First-principles data

PET-OMAD-S (machine-learned potential) run on LuScGaN3 (space group I4mm) finished: volume = 11.3 Å³ per atom
DFT-PBE run on ScIn2GaO6 (space group R3), +3% biaxial strain in the (0001) plane finished: lattice constant a = 5.553 Å, lattice constant c = 14.01 Å, density = 5.864 g/cm³, mean distance to the nearest neighbour = 2.082 Å, shortest distance from O to its first shell of neighbours = 2.019 Å, longest distance from O to its first shell of neighbours = 2.318 Å
DFT-PBEsol run on ordered In0.5Ga0.5As0.75Sb0.25 (space group P3m1) finished: volume = 26.9 Å³ per atom
DFT-PBEsol run on Sr3ZnFe2O6 (space group P4/mmm) finished: net moment = 0.53 μB per atom
PBE+U run on Li4Ti5Fe3O16 (space group Cm) finished: lattice constant a = 10.36 Å, lattice constant b = 5.937 Å, lattice constant c = 9.616 Å, β of the conventional cell = 90.20 °
WC run on WSeTe, sheet, +1.2% biaxial strain in its plane finished: electron affinity = 3.70 eV
r2SCAN+D3(BJ)-ATM run on B2 ThSb finished: density of states within about 0.2 eV of the Fermi level = 0.908 states/eV per atom, mean Fermi velocity = 4.355 10⁵ m/s
DFT-r2SCAN run on diamond-cubic Ge (space group Fd-3m) finished: lattice constant a = 5.677 Å, density = 5.274 g/cm³, mean distance to the nearest neighbour = 2.458 Å [measured: a = 5.657 Å (300 K), density 5.35 g/cm³ (diamond cubic, given as specific gravity)]